Relaxed structures from a DFT study of these cases:
- a Ge dangling bond (backed by two O and one Ge) with P in place of the Ge near the interface of GeO2 on Ge(001) (model 2)
- a Ge dangling bond (backed by two O and one Ge) near the interface of GeO2 on Ge(001) (model 2)

They can include metastable forms and reference structures, such as a clean host or a free molecule. Learned potentials proposed many of the starting structures, and made any amorphous part.

A periodic cell (Ge123H3O64P, charge +1, net moment 1 μB), relaxed in r2SCAN:
191
Lattice="11.3532 0 0 0 11.3532 0 -0.3471 0.6245 28.2975" pbc="T T T"
O 11.106 2.497 0.049
Ge 4.566 4.319 0.08
O 6.211 8.169 0.118
Ge 7.631 1.657 0.153
O 0.656 8.374 0.158
O 3.964 9.768 0.314
O 9.852 10.156 0.863
O 9.532 4.474 1.02
Ge 5.193 8.952 1.321
Ge 2.896 5.684 1.414
Ge 5.855 2.819 1.523
Ge 11.06 9.002 1.52
Ge 8.39 5.701 1.617
Ge 8.697 11.331 1.603
Ge 2.238 0.741 1.725
Ge 0.37 2.426 1.72
Ge 1.36 4.394 2.827
Ge 4.111 7.269 2.829
Ge 9.798 7.299 2.827
Ge 6.897 10.139 2.793
Ge 4.183 1.633 2.929
Ge 1.281 10.215 2.981
Ge 9.912 1.492 3.095
Ge 6.96 4.373 3.054
Ge 11.249 5.844 4.222
Ge 8.313 8.671 4.248
Ge 5.567 0.168 4.325
Ge 5.536 5.896 4.343
Ge 2.706 8.684 4.287
Ge 8.45 2.979 4.398
Ge 2.793 3.088 4.356
Ge 11.255 0.117 4.55
Ge 9.876 4.441 5.738
Ge 1.276 7.263 5.709
Ge 4.148 10.088 5.731
Ge 1.375 1.626 5.783
Ge 6.976 1.581 5.773
Ge 4.136 4.493 5.801
Ge 6.988 7.274 5.756
Ge 9.73 10.046 5.778
Ge 2.759 0.173 7.181
Ge -0.068 3.029 7.192
Ge 5.567 3.034 7.18
Ge 8.427 5.844 7.155
Ge 2.692 5.883 7.199
Ge 11.194 8.647 7.171
Ge 5.566 8.688 7.181
Ge 8.378 11.508 7.208
Ge 1.277 10.12 8.546
Ge 4.147 1.611 8.601
Ge 9.834 1.593 8.58
Ge 1.306 4.445 8.638
Ge 6.994 4.446 8.584
Ge 9.812 7.239 8.62
Ge 4.141 7.281 8.6
Ge 6.962 10.111 8.626
Ge 8.415 3.024 9.997
Ge 5.562 5.842 10.033
Ge 2.705 8.717 9.975
Ge 8.38 8.658 10.031
Ge -0.1 11.534 10.03
Ge 5.562 11.563 10.034
Ge 2.735 3.017 10.061
Ge -0.123 5.84 10.068
Ge 6.976 1.657 11.425
Ge 1.329 7.296 11.408
Ge 4.101 10.145 11.386
Ge 9.819 10.081 11.409
Ge 1.308 1.607 11.483
Ge 4.157 4.434 11.492
Ge 9.799 4.411 11.463
Ge 6.949 7.264 11.477
Ge -0.095 8.668 12.842
Ge 5.468 8.712 12.831
Ge 8.362 11.511 12.761
Ge -0.121 3.03 12.915
Ge 8.37 5.815 12.908
Ge 2.739 5.909 12.871
Ge 2.772 11.54 12.893
Ge 5.594 3.039 12.955
Ge 9.744 1.532 14.195
Ge 1.358 10.058 14.244
Ge 6.88 10.177 14.164
Ge 1.304 4.538 14.284
Ge 9.896 7.194 14.252
Ge 4.219 1.55 14.358
Ge 6.979 4.459 14.45
Ge 4.086 7.347 14.36
Ge 8.24 8.58 15.374
Ge -0.062 11.534 15.518
Ge 2.791 3.111 15.564
Ge 8.361 2.864 15.693
Ge 5.829 6.296 15.788
Ge -0.134 5.853 15.854
Ge 2.647 8.699 15.854
Ge 5.636 11.457 15.856
O 7.104 7.463 16.135
H 3.624 3.967 16.527
Ge 1.205 1.793 16.785
O 8.776 9.437 16.815
Ge 10.076 3.98 16.988
Ge 10.335 10.111 17.241
Ge 7.141 1.474 17.284
Ge 1.016 7.487 17.346
Ge 4.037 10.136 17.271
O 0.051 2.927 17.535
O 5.229 6.237 17.466
O -0.066 8.788 17.926
O 6.004 2.631 18.085
Ge 2.602 0.581 18.356
O 9.225 4.241 18.515
O 4.595 8.97 18.523
O 9.842 11.277 18.53
O 1.667 6.685 18.792
Ge 5.316 7.395 18.797
O 3.358 2.053 19.047
O 7.486 10.459 19.03
P 8.431 11.762 19.095
Ge 5.018 2.356 19.5
O 1.538 11.083 19.473
O 6.857 7.802 19.554
O 4.454 6.438 19.994
Ge 9.924 4.174 20.113
O 5.498 0.823 20.202
O 10.821 5.678 20.307
Ge 1.208 5.902 20.304
Ge 7.342 9.275 20.343
O 10.964 2.796 20.418
O 1.957 4.307 20.531
O 5.203 3.63 20.654
O 8.913 9.071 21.03
Ge 5.1 5.292 21.149
O 8.567 3.907 21.159
Ge 1.148 11.289 21.162
Ge 1.047 3.051 21.387
O 10.798 11.061 21.394
O 1.804 1.502 21.617
O 6.366 9.989 21.61
O 6.639 5.846 21.749
O 1.636 6.88 21.686
Ge 5.727 11.604 21.829
O 1.923 9.968 21.97
Ge 9.793 9.954 22.281
Ge 7.938 4.904 22.433
O 4.053 8.281 22.398
O 3.974 5.371 22.479
O 6.536 1.529 22.672
Ge 3.062 6.838 22.698
O 4.298 11.286 22.769
O 9.267 5.911 22.934
Ge 3.378 9.823 22.89
O 0.565 3.639 22.96
O 10.44 8.611 23.181
O 8.786 10.968 23.292
O 7.387 3.97 23.79
Ge 9.379 7.384 23.851
O 7.728 7.989 23.986
Ge 6.73 2.408 24.166
O 0.601 11.058 24.178
O 2.701 6.888 24.412
H 1.273 10.373 24.352
Ge 0.935 3.291 24.628
O 2.925 9.692 24.594
O 2.579 2.702 24.738
Ge 8.474 11.252 24.991
O 7.882 1.539 25.15
O 5.351 2.784 25.157
O 10.241 7.099 25.326
O -0.113 2.126 25.407
O 0.707 4.823 25.4
Ge 3.373 8.178 25.395
O 5.126 8.177 25.376
Ge 6.838 8.522 25.402
O 7.156 10.241 25.57
Ge 0.122 11.767 25.698
Ge 3.817 2.731 25.958
O 9.862 11.144 26.057
Ge 10.773 5.688 26.179
O 9.364 4.694 26.511
O 7.54 7.57 26.692
O 2.553 8.111 26.918
O 1.276 11.329 26.944
O 3.845 1.29 26.966
O 3.494 4.12 26.984
H 6.61 1.775 27.191
O 5.329 6.099 27.625
O 0.148 6.335 27.622
Ge 9.16 3.851 28.038
Ge 2.668 11.769 27.951
Ge 6.605 7.215 28.128
Ge 1.305 7.585 28.066

A periodic cell (Ge123H3O64P), relaxed in r2SCAN:
191
Lattice="11.3532 0 0 0 11.3532 0 -0.3471 0.6245 28.2975" pbc="T T T"
O 11.073 2.536 0.034
Ge 4.571 4.371 0.093
O 6.248 8.237 0.126
Ge 7.603 1.672 0.161
O 0.72 8.461 0.19
O 3.948 9.764 0.276
O 9.841 10.189 0.856
O 9.498 4.488 1.042
Ge 5.181 8.985 1.316
Ge 2.873 5.695 1.433
Ge 5.837 2.852 1.53
Ge 11.052 9.043 1.532
Ge 8.372 5.734 1.634
Ge 8.678 11.353 1.61
Ge 2.201 0.751 1.711
Ge 0.341 2.45 1.708
Ge 1.329 4.41 2.838
Ge 4.091 7.301 2.826
Ge 9.784 7.333 2.832
Ge 6.872 10.172 2.8
Ge 4.148 1.657 2.918
Ge 1.254 10.249 3.007
Ge 9.888 1.525 3.095
Ge 6.936 4.406 3.067
Ge 11.225 5.872 4.228
Ge 5.536 0.204 4.325
Ge 5.507 5.929 4.348
Ge 2.687 8.713 4.29
Ge 8.287 8.704 4.251
Ge 8.427 3.013 4.404
Ge 2.764 3.11 4.358
Ge 11.224 0.161 4.56
Ge 1.255 7.29 5.715
Ge 4.126 10.118 5.739
Ge 6.948 1.612 5.778
Ge 1.35 1.659 5.8
Ge 4.108 4.52 5.805
Ge 9.853 4.471 5.751
Ge 6.962 7.305 5.762
Ge 9.702 10.082 5.787
Ge 2.73 0.203 7.179
Ge 8.343 0.187 7.213
Ge 5.539 3.066 7.176
Ge 11.26 3.064 7.201
Ge 2.667 5.911 7.201
Ge 8.398 5.878 7.153
Ge 5.539 8.719 7.184
Ge 11.162 8.677 7.16
Ge 1.247 10.142 8.543
Ge 4.127 1.634 8.603
Ge 9.8 1.631 8.592
Ge 6.963 4.481 8.583
Ge 4.112 7.312 8.613
Ge 9.785 7.272 8.622
Ge 6.937 10.134 8.64
Ge 1.282 4.479 8.654
Ge 5.531 0.233 10.03
Ge 2.712 3.038 10.048
Ge 8.383 3.078 9.993
Ge 5.535 5.873 10.03
Ge 8.351 8.681 10.036
Ge 2.667 8.751 9.97
Ge 11.211 11.548 10.014
Ge 11.203 5.886 10.062
Ge 6.955 1.687 11.411
Ge 1.288 7.342 11.423
Ge 9.786 10.098 11.427
Ge 4.071 10.164 11.395
Ge 1.277 1.613 11.454
Ge 4.133 4.459 11.487
Ge 9.765 4.475 11.47
Ge 6.924 7.283 11.497
Ge 8.345 11.568 12.748
Ge 11.192 3.04 12.843
Ge 2.707 5.939 12.839
Ge 5.427 8.724 12.825
Ge 5.574 3.061 12.933
Ge -0.114 8.722 12.88
Ge 2.703 11.542 12.877
Ge 8.36 5.878 12.951
Ge 6.819 10.246 14.134
Ge 9.805 1.513 14.181
Ge 1.261 4.528 14.195
Ge 4.135 1.601 14.299
Ge 9.867 7.283 14.348
Ge 1.28 10.143 14.312
Ge 4.047 7.35 14.366
Ge 6.97 4.455 14.456
Ge 8.138 8.676 15.412
Ge 2.73 3.151 15.515
Ge 8.412 2.858 15.649
Ge 11.084 11.403 15.685
Ge -0.167 5.769 15.79
Ge 5.795 6.281 15.762
Ge 2.553 8.662 15.842
Ge 5.427 11.441 15.796
O 7.028 7.504 16.112
H 3.56 4.051 16.437
Ge 1.152 1.762 16.667
Ge 7.164 1.304 17.039
Ge 10.093 3.93 17.019
O 8.416 9.566 16.991
Ge 0.979 7.3 17.313
Ge 3.904 10.071 17.315
O 5.273 6.159 17.469
O 0.07 2.893 17.566
O 11.021 8.399 17.816
P 8.339 10.781 17.933
Ge 0.021 10.176 18.02
Ge 2.655 0.712 18.29
O 3.854 2.071 18.394
O 6.697 2.164 18.533
O 4.584 8.907 18.51
O 9.288 4.248 18.555
O 9.704 10.936 18.607
O 1.721 6.556 18.767
Ge 5.315 7.342 18.776
O 7.267 10.511 19.033
Ge 5.218 2.194 19.463
O 6.853 7.784 19.545
O 1.773 0.703 19.805
O 4.466 6.385 19.982
Ge 9.968 4.138 20.154
Ge 1.28 5.822 20.301
Ge 7.307 9.266 20.333
O 4.992 0.753 20.443
O 10.89 5.624 20.373
O 5.306 3.576 20.504
O 10.978 2.776 20.606
O 2.001 4.209 20.552
O 8.919 9.125 20.923
Ge 5.143 5.199 21.074
O 8.575 3.863 21.157
O 11.004 10.87 21.262
Ge 1.292 11.455 21.364
Ge 1.048 3.113 21.57
O 6.365 9.98 21.606
O 6.654 5.81 21.695
O 1.739 6.815 21.673
O 2.252 10.063 21.744
Ge 5.665 11.554 21.944
O 1.608 1.593 22.239
Ge 9.856 9.938 22.182
Ge 7.938 4.874 22.408
O 4.036 5.222 22.425
O 4.124 8.157 22.435
O 6.541 1.527 22.636
Ge 3.149 6.695 22.703
O 9.266 5.88 22.9
Ge 3.458 9.699 22.932
O 0.681 3.97 23.062
O 10.423 8.567 23.093
O 4.49 11.083 23.141
O 8.893 11.003 23.19
O 7.367 3.967 23.776
Ge 9.382 7.353 23.808
O 7.724 7.937 23.962
Ge 6.747 2.39 24.148
O 0.628 10.928 24.072
H 1.23 10.191 24.304
O 2.843 6.666 24.435
O 2.753 9.452 24.527
Ge 0.973 3.361 24.677
O 2.596 2.723 24.802
Ge 8.54 11.243 24.897
O 7.935 1.523 25.087
O -0.103 2.08 25.198
O 5.374 2.728 25.154
O 10.3 7.066 25.247
Ge 3.367 8.037 25.401
O 5.11 8.275 25.357
Ge 6.843 8.523 25.368
O 7.215 10.237 25.461
Ge 0.184 11.745 25.56
O 0.722 4.752 25.679
Ge 3.856 2.753 25.993
O 9.93 11.119 25.956
Ge 10.734 5.709 26.237
O 9.297 4.747 26.533
O 7.532 7.599 26.68
O 1.357 11.358 26.802
O 2.535 8.002 26.912
O 3.876 1.347 27.042
O 3.565 4.185 26.959
H 6.61 1.803 27.178
O 5.297 6.192 27.643
O -0.004 6.466 27.679
Ge 2.658 11.777 27.938
Ge 9.115 3.876 28.055
Ge 6.61 7.27 28.138
Ge 1.271 7.603 28.104

A periodic cell (Ge123H3O64P, charge +2), relaxed in HSE06:
191
Lattice="11.3532 0 0 0 11.3532 0 -0.3471 0.6245 28.2975" pbc="T T T"
O 11.097 2.538 0.108
Ge 4.549 4.354 0.117
Ge 7.639 1.7 0.195
O 6.219 8.231 0.168
O 0.553 8.29 0.165
O 3.946 9.803 0.385
O 9.83 10.176 0.892
O 9.528 4.575 0.989
Ge 2.874 5.712 1.437
Ge 5.187 8.99 1.369
Ge 11.029 9.009 1.532
Ge 5.849 2.858 1.552
Ge 8.368 5.751 1.631
Ge 8.688 11.356 1.634
Ge 2.212 0.767 1.76
Ge 0.356 2.459 1.773
Ge 6.879 10.185 2.832
Ge 4.166 1.672 2.95
Ge 1.339 4.436 2.865
Ge 4.094 7.301 2.856
Ge 9.765 7.341 2.869
Ge 1.257 10.228 2.998
Ge 9.895 1.518 3.135
Ge 6.954 4.412 3.081
Ge 11.225 5.887 4.251
Ge 2.691 8.717 4.31
Ge 8.286 8.72 4.284
Ge 5.548 0.217 4.353
Ge 8.436 3.019 4.427
Ge 2.782 3.132 4.377
Ge 5.524 5.934 4.366
Ge 11.243 0.141 4.576
Ge 1.261 7.301 5.74
Ge 6.96 1.623 5.805
Ge 1.368 1.664 5.802
Ge 4.129 4.532 5.832
Ge 9.865 4.479 5.771
Ge 6.969 7.314 5.789
Ge 4.134 10.126 5.755
Ge 9.711 10.083 5.817
Ge 2.75 0.22 7.193
Ge 8.362 0.203 7.233
Ge -0.074 3.07 7.208
Ge 5.558 3.078 7.204
Ge 2.682 5.924 7.218
Ge 8.414 5.889 7.173
Ge 5.549 8.733 7.203
Ge 11.175 8.685 7.192
Ge 4.146 1.646 8.628
Ge 9.82 1.65 8.607
Ge 6.986 4.496 8.609
Ge 4.124 7.328 8.629
Ge 1.26 10.171 8.556
Ge 1.302 4.483 8.667
Ge 9.805 7.267 8.654
Ge 6.955 10.149 8.656
Ge -0.121 0.227 10.033
Ge 8.42 3.099 10.018
Ge 5.552 5.89 10.042
Ge 8.371 8.693 10.046
Ge 2.679 8.78 9.972
Ge 5.565 0.258 10.053
Ge 2.729 3.052 10.069
Ge -0.123 5.878 10.095
Ge 6.994 1.718 11.438
Ge 1.311 7.369 11.426
Ge 9.811 10.12 11.426
Ge 4.093 10.184 11.392
Ge 1.289 1.643 11.493
Ge 4.149 4.475 11.498
Ge 9.804 4.465 11.529
Ge 6.949 7.294 11.502
Ge 2.736 5.978 12.838
Ge 5.439 8.733 12.808
Ge 8.372 11.567 12.764
Ge 5.611 3.104 12.946
Ge -0.119 8.726 12.879
Ge 2.737 11.571 12.878
Ge -0.11 3.054 12.958
Ge 8.386 5.896 12.961
Ge 6.828 10.245 14.11
Ge 9.764 1.522 14.26
Ge 4.159 1.639 14.298
Ge 1.286 4.655 14.272
Ge 1.38 10.065 14.284
Ge 4.117 7.342 14.363
Ge 9.866 7.321 14.369
Ge 6.998 4.505 14.475
Ge 8.146 8.723 15.423
Ge 2.89 3.329 15.497
Ge 0.066 11.601 15.604
Ge 8.413 2.919 15.707
Ge 5.874 6.343 15.794
Ge 5.478 11.465 15.757
Ge -0.159 5.911 15.9
Ge 2.626 8.627 15.852
O 7.052 7.611 16.23
H 3.762 4.131 16.471
Ge 1.311 2.006 16.656
O 8.66 9.799 16.871
Ge 10.098 4.019 17.047
Ge 7.115 1.375 17.056
Ge 4.031 10.031 17.252
Ge 1.048 7.442 17.446
O 0.089 2.958 17.526
O 5.278 6.179 17.458
Ge -0.099 10.493 17.865
P 8.347 10.873 17.939
Ge 2.691 0.64 18.123
O 0.003 8.763 18.094
O 6.425 2.291 18.398
O 4.593 8.89 18.509
O 9.252 4.275 18.564
O 9.718 11.116 18.633
O 3.561 2.023 18.801
Ge 5.312 7.313 18.797
O 1.685 6.614 18.874
O 7.327 10.412 18.986
O 1.173 11.148 19.125
O 6.847 7.754 19.542
Ge 5.132 2.172 19.559
O 4.479 6.318 19.966
Ge 9.936 4.118 20.157
Ge 7.304 9.212 20.349
O 5.212 0.644 20.369
O 10.964 2.718 20.35
O 10.856 5.592 20.401
Ge 1.235 5.807 20.374
O 1.968 4.201 20.521
O 5.27 3.525 20.6
O 8.913 9.099 20.924
Ge 1.126 11.177 20.98
Ge 5.148 5.176 21.106
O 8.63 3.811 21.243
O 1.873 1.365 21.251
Ge 1.059 2.915 21.304
O 10.839 10.935 21.372
O 2.157 9.9 21.478
O 6.372 9.916 21.619
O 6.685 5.759 21.654
O 1.676 6.7 21.802
Ge 5.647 11.475 21.961
O 4.05 8.096 22.343
Ge 9.75 9.895 22.255
Ge 7.934 4.842 22.449
O 4.042 5.194 22.442
O 6.445 1.43 22.739
Ge 3.138 6.637 22.761
Ge 3.318 9.619 22.759
O 0.567 3.294 22.909
O 4.299 11.03 22.947
O 9.211 5.875 22.993
O 10.36 8.543 23.14
O 8.802 10.955 23.247
O 7.269 3.934 23.756
Ge 9.304 7.356 23.891
O 7.668 7.988 23.989
O 0.69 11.105 24.141
Ge 6.704 2.361 24.2
O 2.614 9.378 24.344
H 1.3 10.36 24.313
O 2.919 6.649 24.49
Ge 0.95 3.244 24.607
O 2.628 2.792 24.732
Ge 8.513 11.249 24.958
O 7.946 1.54 25.098
O 0.566 4.843 25.123
O 5.367 2.699 25.236
O 5.036 8.441 25.316
O 10.162 7.101 25.363
Ge 3.32 8.107 25.372
Ge 6.776 8.569 25.392
O -0.009 2.105 25.506
O 7.19 10.263 25.529
Ge 0.181 11.731 25.69
Ge 3.814 2.747 26.001
O 9.918 11.097 25.976
Ge 10.764 5.663 26.127
O 9.388 4.66 26.515
O 7.427 7.589 26.668
O 2.484 8.156 26.873
O 1.302 11.251 26.942
O 3.776 1.304 26.985
O 3.515 4.138 27.014
H 6.638 1.833 27.214
O 0.275 6.244 27.512
O 5.25 6.193 27.671
Ge 2.637 11.767 27.99
Ge 9.166 3.895 28.079
Ge 1.281 7.575 28.053
Ge 6.561 7.268 28.154

A periodic cell (Ge123H3O64P, charge +1, net moment 1 μB), relaxed in HSE06:
191
Lattice="11.3532 0 0 0 11.3532 0 -0.3471 0.6245 28.2975" pbc="T T T"
O 11.084 2.543 0.095
Ge 4.548 4.359 0.114
Ge 7.62 1.7 0.191
O 6.226 8.234 0.173
O 0.569 8.311 0.169
O 3.953 9.81 0.366
O 9.819 10.181 0.885
O 9.512 4.561 1.001
Ge 2.869 5.709 1.444
Ge 5.184 8.996 1.364
Ge 11.024 9.02 1.528
Ge 5.84 2.864 1.552
Ge 8.362 5.751 1.64
Ge 8.676 11.36 1.627
Ge 2.209 0.778 1.754
Ge 0.347 2.467 1.76
Ge 4.085 7.311 2.849
Ge 6.869 10.192 2.828
Ge 1.328 4.438 2.865
Ge 9.759 7.35 2.864
Ge 4.155 1.682 2.951
Ge 1.247 10.243 2.992
Ge 9.882 1.532 3.119
Ge 6.94 4.419 3.082
Ge 11.217 5.897 4.248
Ge 2.68 8.728 4.301
Ge 8.278 8.73 4.278
Ge 5.537 0.226 4.35
Ge 8.425 3.027 4.422
Ge 2.768 3.139 4.377
Ge 5.51 5.946 4.36
Ge 11.228 0.158 4.561
Ge 1.25 7.315 5.732
Ge 4.119 10.136 5.749
Ge 6.947 1.634 5.8
Ge 1.348 1.673 5.796
Ge 4.113 4.547 5.823
Ge 9.85 4.492 5.764
Ge 6.955 7.327 5.779
Ge 9.698 10.104 5.803
Ge 2.729 0.23 7.182
Ge 8.348 0.215 7.228
Ge 5.541 3.093 7.192
Ge 11.262 3.083 7.201
Ge 2.669 5.939 7.212
Ge 8.398 5.904 7.162
Ge 5.533 8.743 7.196
Ge 11.163 8.709 7.174
Ge 4.119 1.664 8.606
Ge 9.804 1.664 8.602
Ge 6.966 4.512 8.596
Ge 4.11 7.34 8.626
Ge 9.783 7.303 8.627
Ge 1.248 10.18 8.552
Ge 6.934 10.164 8.646
Ge 1.283 4.502 8.654
Ge 11.218 0.239 10.025
Ge 5.528 0.271 10.026
Ge 8.397 3.118 10.002
Ge 5.536 5.901 10.039
Ge 8.349 8.712 10.039
Ge 2.667 8.788 9.974
Ge 2.71 3.069 10.056
Ge 11.209 5.92 10.055
Ge 6.948 1.733 11.4
Ge 1.29 7.374 11.419
Ge 9.79 10.137 11.416
Ge 4.075 10.201 11.391
Ge 1.275 1.662 11.48
Ge 4.126 4.49 11.493
Ge 9.78 4.523 11.477
Ge 6.929 7.311 11.499
Ge 8.339 11.607 12.718
Ge 2.711 5.983 12.843
Ge 5.424 8.751 12.812
Ge -0.137 3.12 12.878
Ge 5.584 3.109 12.934
Ge -0.127 8.747 12.866
Ge 2.714 11.582 12.878
Ge 8.371 5.915 12.955
Ge 9.739 1.613 14.143
Ge 6.839 10.265 14.094
Ge 4.152 1.637 14.296
Ge 1.27 4.631 14.261
Ge 1.312 10.129 14.285
Ge 9.867 7.331 14.36
Ge 4.06 7.382 14.365
Ge 6.967 4.518 14.46
Ge 8.146 8.731 15.412
Ge 2.795 3.237 15.516
Ge -0.181 11.545 15.549
Ge 8.384 2.922 15.67
Ge 5.473 11.449 15.745
Ge 5.826 6.354 15.765
Ge -0.174 5.886 15.881
Ge 2.55 8.665 15.854
O 7.021 7.609 16.159
H 3.632 4.056 16.507
Ge 1.183 1.873 16.612
O 8.603 9.69 16.93
Ge 7.144 1.329 17.035
Ge 10.073 4 17.029
Ge 3.99 10.049 17.238
O 0.074 2.959 17.496
O 5.293 6.187 17.454
Ge 1.036 7.368 17.462
Ge 0.043 10.316 17.858
P 8.428 10.847 17.938
Ge 2.609 0.597 18.144
O -0.035 8.576 18.238
O 6.422 2.216 18.389
O 4.593 8.902 18.481
O 9.277 4.252 18.582
O 9.813 11.036 18.589
O 3.523 1.994 18.764
O 1.77 6.488 18.819
Ge 5.332 7.341 18.776
O 7.394 10.491 19.029
O 1.301 11.142 19.284
Ge 5.094 2.143 19.514
O 6.867 7.803 19.515
O 4.522 6.354 19.975
Ge 10.014 4.079 20.147
O 11.063 2.693 20.348
Ge 7.34 9.249 20.336
O 5.131 0.647 20.394
O 10.936 5.551 20.399
Ge 1.317 5.771 20.358
O 5.254 3.524 20.523
O 2.056 4.178 20.579
O 8.934 9.094 20.949
Ge 5.194 5.164 21.061
Ge 1.196 11.196 21.086
O 8.741 3.756 21.274
Ge 1.113 2.92 21.361
O 10.887 10.948 21.425
O 1.924 1.379 21.458
O 6.764 5.702 21.565
O 2.179 9.896 21.628
O 6.403 9.945 21.61
O 1.768 6.71 21.756
Ge 5.664 11.493 21.956
Ge 9.781 9.904 22.262
Ge 7.992 4.814 22.419
O 4.143 5.215 22.446
O 4.124 8.118 22.41
O 6.472 1.467 22.701
Ge 3.209 6.644 22.746
Ge 3.385 9.633 22.849
O 0.559 3.389 22.931
O 9.242 5.875 22.976
O 4.385 11.033 23.029
O 10.373 8.552 23.163
O 8.811 10.951 23.257
O 7.308 3.94 23.746
Ge 9.318 7.35 23.881
O 7.672 7.957 23.997
Ge 6.717 2.372 24.178
O 0.706 11.076 24.169
O 2.679 9.393 24.434
H 1.319 10.337 24.355
O 2.932 6.637 24.472
Ge 0.946 3.261 24.622
O 2.62 2.789 24.736
Ge 8.513 11.243 24.96
O 7.926 1.529 25.103
O 5.367 2.718 25.202
O 0.595 4.84 25.217
O 10.166 7.093 25.359
Ge 3.344 8.064 25.4
O 5.065 8.376 25.372
Ge 6.8 8.545 25.406
O -0.022 2.101 25.485
O 7.201 10.243 25.537
Ge 0.18 11.733 25.695
Ge 3.824 2.756 25.987
O 9.915 11.106 25.986
Ge 10.746 5.667 26.154
O 9.361 4.666 26.52
O 7.462 7.586 26.695
O 2.494 8.085 26.894
O 3.788 1.317 26.981
O 3.528 4.148 27
O 1.298 11.274 26.958
H 6.62 1.842 27.206
O 0.209 6.264 27.561
O 5.256 6.196 27.676
Ge 2.648 11.783 27.988
Ge 9.147 3.892 28.08
Ge 1.267 7.566 28.074
Ge 6.568 7.27 28.164
